First-principles data

La4Pt3Zn [#25]
functional: Eliashberg theory (on r2SCAN's linear response, with PBEsol's spin-orbit correction)
r2SCAN electronic specific heat coefficient γ, including any spin-orbit correction: 21.02 mJ/(mol K²)
anisotropic Eliashberg T_c (r2SCAN, with any spin-orbit correction): 0.7 K
EPC constant λ (r2SCAN, SOC-corrected where applicable): 0.52
T_c from the isotropic Eliashberg equations using r2SCAN with any SOC correction applied: 0.7 K
clean-limit λ_L (r2SCAN, SOC-corrected where applicable): 67 nm
coherence length ξ of the defect-free superconductor from r2SCAN, with any correction for spin-orbit interaction: 539 nm

Ti2C [#166], spin-orbit: if heavy
functional: r2SCAN with the coupling to phonons
r2SCAN electronic specific heat coefficient γ, including any spin-orbit correction: 6.69 mJ/(mol K²)

CrB-type YGe
functional: r2SCAN with the coupling to phonons
r2SCAN electronic specific heat coefficient γ, including any spin-orbit correction: 2.73 mJ/(mol K²)

ThSe [P4/nmm]
functional: Eliashberg theory (on r2SCAN's linear response, with PBEsol's spin-orbit correction)
r2SCAN electronic specific heat coefficient γ, including any spin-orbit correction: 4.25 mJ/(mol K²)
anisotropic Eliashberg T_c (r2SCAN, with any spin-orbit correction): 0.0 K
λ_ep: 0.38
isotropic Eliashberg T_c: 0.0 K
product λ⟨ω²⟩ of EPC constant and mean square phonon frequency in r2SCAN, with any SOC correction: 47 meV²
Allen-Dynes logarithmic average frequency ω_ln (r2SCAN, any SOC correction included): 7.5 meV
measured: ThSe (Fm-3m): superconducting temperature 1.7 K